triclinic C$_{16}$H$_{14}$Cl$_{2}$N$_{2}$O$_{2}$ (P-1) by r2SCAN+rVV10 => 45 component of the elastic stiffness tensor in Voigt notation -4.4 GPa, 46 component of the elastic stiffness tensor in Voigt notation 0.5 GPa, 56 component of the elastic stiffness tensor in Voigt notation -1.7 GPa
Li3USn2Se6 (C2/m) by r2SCAN => spacing between the uppermost valence band and the next one of like spin 0.01 eV